Computed values

crystal & symmetry & case & theory & remark & result \\
\hline
hexagonal AlB$_2$N$_3$ & P6$_3$/m & - & vdW-DF3-opt2 & - & hole effective mass (harmonic mean over directions) 1.213 m₀ \\
tetragonal Ba$_2$Cu$_2$O$_2$S$_2$Zn & I4/mmm & - & DFT-PBEsol & doubtful & hole effective mass (harmonic mean over directions) 0.596 m₀ \\
orthorhombic ordered W$_{0.75}$Mo$_{0.25}$O$_3$ & Pmmm & - & r2SCAN+rVV10 & doubtful & hole effective mass (harmonic mean over directions) 1.690 m₀ \\
orthorhombic ordered Al$_2$Se$_2$Te$_{0.5}$S$_{0.5}$ & Pmm2 & - & DFT-PBEsol & - & hole effective mass (harmonic mean over directions) 1.446 m₀ \\
rhombohedral ordered CdHf$_{0.5}$Ti$_{0.5}$O$_3$ & R3 & - & mBJ & doubtful & hole effective mass (harmonic mean over directions) 2.268 m₀ \\
orthorhombic Br$_2$CsIPb & Cmc2$_1$ & - & optPBE-vdW & doubtful & hole effective mass (harmonic mean over directions) 0.955 m₀ \\
tetragonal C$_8$H$_{32}$N$_4$O$_{16}$P$_4$ & I$\bar{4}$ & at 4 GPa & rVV10 & doubtful & hole effective mass (harmonic mean over directions) 5.832 m₀ \\
orthorhombic RbTe & Pbam & +1.6% uniaxial strain along [100] & DFT (LDA) & - & hole effective mass (harmonic mean over directions) 0.552 m₀; E$_{strain}$ 0.618 meV/atom; uniaxial normal stress (compression negative) 0.349 GPa \\
orthorhombic C$_4$H$_{10}$N$_2$O$_2$ & Pnma & - & r2SCAN+D3(BJ) & - & hole effective mass (harmonic mean over directions) 3.164 m₀ \\
rhombohedral Ge$_7$S$_5$SeTe & R3m & - & DFT-PBEsol & doubtful: it relaxed to a cell whose proportions differ from the given one's by over 8% & hole effective mass (harmonic mean over directions) 0.404 m₀ \\
tetragonal BaNa$_2$Se$_4$Si & I$\bar{4}$2m & - & DFT-r2SCAN & - & hole effective mass (harmonic mean over directions) 1.036 m₀ \\
SiHF3 & P63 & at 8 GPa & DFT (LDA) & - & hole effective mass (harmonic mean over directions) 2.638 m₀ \\